DFT results

* TiCoGe [P6̄2m, no. 189], -0.8% uniaxial strain parallel to [0001]: GGA-PBEsol average DOS within approximately ±0.2 eV of the Fermi level 0.839 states/eV per atom, spin polarization ratio near the Fermi energy 7.68 %, max. atomic spin moment m_s 0.199 μB, E(ε) − E(0) 0.435 meV per atom, uniaxial stress σ (positive in tension) -1.243 GPa
* Sr₃Ni [P6₃22, no. 182]: optB88-vdW (remark: doubtful: the average over energy may be far from the value at the Fermi level itself, and can even change the other way) average DOS within approximately ±0.2 eV of the Fermi level 0.529 states/eV per atom
* PbGe₃ [R3m, no. 160], in the unit cell of SnGe₃: r²SCAN average DOS within approximately ±0.2 eV of the Fermi level 0.093 states/eV per atom
* Al₃P₂Sb [Immm, no. 71], in the unit cell of Al₃As₂Sb: PBEsol+D3 average DOS within approximately ±0.2 eV of the Fermi level 0.304 states/eV per atom
* IrAg₇ [Fm3̄m, no. 225], under 9 GPa: r²SCAN average DOS within approximately ±0.2 eV of the Fermi level 0.363 states/eV per atom
* Zn₈AlGa [C2/m, no. 12], (001)-plane biaxial strain: -1%: HISS average DOS within approximately ±0.2 eV of the Fermi level 0.233 states/eV per atom, average in-plane stress (σ_xx + σ_yy)/2 (tensile > 0) -1.569 GPa
* FeCu₂Al₄ [R3̄m, no. 166]: optB88-vdW average DOS within approximately ±0.2 eV of the Fermi level 0.346 states/eV per atom
* Ba₂TiNbO₆ [P4/mmm, no. 123]: r²SCAN average DOS within approximately ±0.2 eV of the Fermi level 0.213 states/eV per atom
* Ta₄VW₅ [P4/mmm, no. 123]: HSE average DOS within approximately ±0.2 eV of the Fermi level 0.643 states/eV per atom
* WTe₃ [Cmcm, no. 63]: BEEF-vdW average DOS within approximately ±0.2 eV of the Fermi level 0.405 states/eV per atom
* Ti₂ZnN MAX phase, (0001)-plane biaxial strain: +2%: BEEF-vdW average DOS within approximately ±0.2 eV of the Fermi level 0.501 states/eV per atom, E(ε) − E(0) 9.744 meV per atom, average in-plane stress (σ_xx + σ_yy)/2 (tensile > 0) 6.008 GPa
* Y₂Pt₂In [P4/mbm, no. 127], (001) in-plane biaxial strain of +3%, no out-of-plane cell relaxation: r²SCAN (remark: doubtful) average DOS within approximately ±0.2 eV of the Fermi level 0.482 states/eV per atom
* full-Heusler FeCo₂Ga, (001)-plane biaxial strain: -1.6%: GGA-PBEsol average DOS within approximately ±0.2 eV of the Fermi level 0.314 states/eV per atom, mean carrier speed at the Fermi energy 5.431 10⁵ m/s, spin polarization ratio near the Fermi energy 37.67 %, max. atomic spin moment m_s 2.710 μB, E(ε) − E(0) 4.376 meV per atom, average in-plane stress (σ_xx + σ_yy)/2 (tensile > 0) -3.545 GPa
* FeCo₃Ni₄ [Immm, no. 71]: GGA-PBEsol average DOS within approximately ±0.2 eV of the Fermi level 1.100 states/eV per atom, spin polarization ratio near the Fermi energy -67.07 %, max. atomic spin moment m_s 2.549 μB
* LaIr₂SnSi [I4mm, no. 107]: rMS-RPBEl average DOS within approximately ±0.2 eV of the Fermi level 0.339 states/eV per atom
* TiCu₂Al [Fm3̄m, no. 225]: SOGGA average DOS within approximately ±0.2 eV of the Fermi level 0.425 states/eV per atom, mean carrier speed at the Fermi energy 4.939 10⁵ m/s, shear modulus (VRH average) 67.58 GPa, E_VRH 176.5 GPa, C11 191.9 GPa, C12 131.4 GPa
* Pt₂Fe₅Pd [Imm2, no. 44], in the unit cell of Mn₂Fe₅Pd: r²SCAN average DOS within approximately ±0.2 eV of the Fermi level 0.738 states/eV per atom, spin polarization ratio near the Fermi energy -65.18 %, max. atomic spin moment m_s 2.722 μB
* BaLa₄Y₄ [I4/mmm, no. 139], in the unit cell of BaEu₄Y₄: HSE average DOS within approximately ±0.2 eV of the Fermi level 1.495 states/eV per atom
* V₆O [P3̄1m, no. 162]: r2SCAN-L average DOS within approximately ±0.2 eV of the Fermi level 1.455 states/eV per atom
* Cu₆SbSn [P6̄m2, no. 187]: GAM average DOS within approximately ±0.2 eV of the Fermi level 0.231 states/eV per atom
* Ti₃Ru₂Cu [P4/mmm, no. 123], +2.4% uniaxial strain parallel to [001]: LDA (VWN) average DOS within approximately ±0.2 eV of the Fermi level 0.717 states/eV per atom
* NbCr₃C₄ [Pm3̄m, no. 221]: GGA-PBEsol average DOS within approximately ±0.2 eV of the Fermi level 0.964 states/eV per atom, spin polarization ratio near the Fermi energy 46.37 %, shear modulus (VRH average) 139.4 GPa, E_VRH 350.4 GPa, C11 512.3 GPa, C12 104.2 GPa
* Co₂CuSi₂ [R3m, no. 160]: HISS average DOS within approximately ±0.2 eV of the Fermi level 0.206 states/eV per atom
* Tl5AgO2Te [P4/mmm]: GGA-PBEsol average DOS within approximately ±0.2 eV of the Fermi level 0.211 states/eV per atom
* CoPtNi₂Si₄ [I4mm, no. 107], in the unit cell of CoPtNi₂Al₄: MS-B86bl average DOS within approximately ±0.2 eV of the Fermi level 0.390 states/eV per atom
* Sr₂P₂O₅ [Immm, no. 71], in the unit cell of Sr₂B₂O₅: LDA average DOS within approximately ±0.2 eV of the Fermi level 0.327 states/eV per atom
* ScNi₂Pt₂Au [Imm2, no. 44]: AM05 average DOS within approximately ±0.2 eV of the Fermi level 0.854 states/eV per atom
* MgNbRh₂ [Fm3̄m, no. 225]: MN15-L average DOS within approximately ±0.2 eV of the Fermi level 0.795 states/eV per atom, mean carrier speed at the Fermi energy 2.809 10⁵ m/s
* CaInCl₆ [Fm3̄m, no. 225]: GGA-PBEsol average DOS within approximately ±0.2 eV of the Fermi level 1.125 states/eV per atom, shear modulus (VRH average) 7.70 GPa, E_VRH 21.15 GPa, C11 68.88 GPa, C12 7.21 GPa, C44 1.38 GPa
* Hf2CrMn [Fm-3m], -3% uniaxial strain along [111], other dimensions held: r²SCAN average DOS within approximately ±0.2 eV of the Fermi level 0.619 states/eV per atom, mean carrier speed at the Fermi energy 3.613 10⁵ m/s, spin polarization ratio near the Fermi energy -71.98 %, max. atomic spin moment m_s 2.738 μB, E(ε) − E(0) 10.82 meV per atom, uniaxial stress σ (positive in tension) -7.047 GPa
* Ti5Ge2Si3 [P2/m], at 1.5 GPa: GGA-PBEsol (remark: doubtful) average DOS within approximately ±0.2 eV of the Fermi level 0.549 states/eV per atom
* HfGa2 [Cmcm]: r²SCAN (remark: doubtful) average DOS within approximately ±0.2 eV of the Fermi level 0.471 states/eV per atom